DFT results

According to r2SCAN+U+rVV10, BiFe₃O₆ (Pc, no. 7) has a V/N of 11.1 A^3/atom.
According to r2SCAN+U, Ba₂Mn₂Fe₇GaO₁₆ (Pc, no. 7) has a V/N of 12.7 A^3/atom.
At the DFT-r2SCAN level, Cu₂HfO₄ (Imma, no. 74) shows a ρ_calc of 7.65 g/cm3, an energy relative to competing phases of 208 meV atom⁻¹, a cohesive energy (E_coh) of 5.51 eV per atom and a DOS at the Fermi level of 0.18 per eV per atom.
According to G0W0@r2SCAN, with spin-orbit coupling where it matters, averaged at 300 K, over all directions, MgGa₂SiAs₄ (I4̄2m, no. 121) (start: r²SCAN, carriers: electrons) has an average electron effective mass me* from G0W0 of 0.15 m_e.